Calculated properties

orthorhombic KNaAu$_2$H$_6$ (Cmme, no. 67) | r2SCAN | net magnetic moment μ: 0.00 μB/atom
rhombohedral Ti$_2$PTe$_2$ (R-3m, no. 166) | r2SCAN | net magnetic moment μ: 0.00 μB/atom
orthorhombic PdPtS$_2$ (Pmmm, no. 47) | r2SCAN | net magnetic moment μ: 0.00 μB/atom
Nb3B2 (P4/mbm) | r2SCAN | net magnetic moment μ: 0.00 μB/atom